Calculated properties

Formula	Symmetry	Case	Theory	Result	experiment
CoFe	Cmmm	+4.5% uniaxial strain along [100], other dimensions held	DFT (PBEsol)	density of states within about 0.2 eV of the Fermi level 0.902 states/eV per atom; mean Fermi velocity 3.612 10⁵ m/s; spin polarisation near the Fermi level -63.96 %; largest spin moment on one atom 2.625 μB; uniaxial stress, positive in tension 11.21 GPa	unstrained CoFe (Pm-3m): ordered moment = 2.9 μB (for Fe, ordered alloy, neutron diffraction and magnetometer)
tetragonal CaTiO3 perovskite	-	-2% [110] uniaxial strain	rigid-ion Morse (force field)	energy relative to the unstrained cell 3.223 meV/atom; uniaxial stress, positive in tension -4.671 GPa	-
Pb4Fe6O13	Fmm2	-	DFT (r2SCAN)	largest spin moment on one atom 3.950 μB	-
21R-SiC	R3m	+4.5% uniaxial strain along [1-100], other dimensions held	SevenNet-l3i5 (machine-learned potential)	energy relative to the unstrained cell 24.80 meV/atom; uniaxial stress, positive in tension 16.61 GPa	-
Sb2Se2Te	R-3m	-1% biaxial strain in the (0001) plane	HSE06@PBE	calculated smallest direct gap 0.460 eV	-
orthorhombic SrFe2As4	No. 70	-	DFT (PBE)	net moment 0.00 μB per atom	-
trigonal CdZn2O3	No. 156	-	HSE06+D3(BJ)	calculated band gap 1.52 eV	-
orthorhombic Ge3Si3N8	No. 44	+2% equibiaxial strain in (001)	HSE06@PBE	calculated smallest direct gap 3.169 eV	-